With PET-MAD-S 1.6 (machine-learned potential), we obtain for a Sb(Os) center in cubic Ba2LiOsO6 [Fm-3m, cubic] (1/4 substitution) a substitution energy of -0.5 eV.
With r2SCAN+SOC, we obtain for hexagonal ordered Mg1.5Zn0.5In [P-62m, hexagonal] (remark: doubtful) a density of states within about 0.4 eV of the Fermi level of 0.393 states/eV per atom.
With PBE+D3(BJ), we obtain for a nanosheet of 1T-Nb2CS2 (1-layer slab) a cleavage energy of 0.6 J/m².
With r2SCAN, we obtain for a neutral V(C) center in calcite CaCO3 [R-3c, rhombohedral] (supercell of 30 atoms) a calculated widest gap near the Fermi level of 3.578 eV and a calculated gap between filled and empty levels of 3.578 eV.
Calculations on a neutral V(Sb) center (site 1 of 2) in monoclinic GaAl3Sb2As2 [Pm, monoclinic] (supercell of 32 atoms) with r2SCAN yield a mean outward shift of the defect site's first shell of neighbours of -0.178 Å and a largest shift of a host atom of 0.615 Å.
With revPBE, we obtain for hexagonal Hf2NbMo3N6 [P-62m, hexagonal] a density of states within about 0.4 eV of the Fermi level of 0.292 states/eV per atom.
With PBE, we obtain for the (11-20) facet of wurtzite BP (film thickness 8.0 Å) an electron affinity of 4.6 eV.
Calculations on the (001) facet of orthorhombic BiSeCl [Pnma, orthorhombic] (film thickness 15.6 Å) with LDA yield a calculated band gap of 1.5 eV.
With PBE, we obtain for Sc2BiAlO6 [R-3] a calculated band gap of 2.9 eV.
With SevenNet-0 (machine-learned potential), we obtain for the (100) surface of R-Nb2O5 [C2/m] (6.5 Å film) a surface energy of 0.6 J/m².
With PET-OMat-S+D3(BJ) (machine-learned potential), we obtain for orthorhombic CdAsP [I2_12_12_1, orthorhombic] a formation energy of 0.0 eV per atom.
With PBE, we obtain for the (001) surface of B20 CoSi [P213] (4.4 Å film) (remark: doubtful: it includes the strain energy of another functional's geometry) a surface energy of 1.8 J/m².
With r2SCAN, we obtain for a Cl(Te) center in trigonal Te [P3_121, trigonal] (1/27 substitution) (remark: doubtful: it includes the strain energy of another functional's geometry) a substitution energy of -0.1 eV.
Calculations on the (110) surface of chalcopyrite ZnGeAs2 [I-42d] (7.9 Å film) with LDA yield an electron affinity of 4.8 eV. In experiments on ZnGeAs2 (chalcopyrite, I-42d), the electron affinity is 4.2 eV.
Calculations on a Sn(Bi) center in a sheet of LaBiO2I2 (1/4 substitution) with PBEsol (remark: doubtful) yield a work function of 6.4 eV.
With PET-OMAD-S (machine-learned potential), we obtain for trigonal HfTi2N3 [P-3m1, trigonal] (remark: without LO-TO splitting) a highest zone-center phonon frequency of 589 cm⁻¹.